DFT results

pyrite-type PdSe2 (0 1 0) (6.4 Å thick) was studied in r2SCAN, where its valence band maximum below the vacuum level equals 5.3 eV. Within PBEsol, Sn2HfGe3Si2O16 (Pmm2, #25) is found to have a volumetric mass density of 6.491 g/cc, an average distance from each atom to its closest neighbor of 1.858 Å, a unit-cell edge length a of 6.341 Å, a b-axis length of 6.442 Å, a c of 5.925 Å and a mean Ge–neighbor distance (6 nearest neighbors) of 1.925 Å.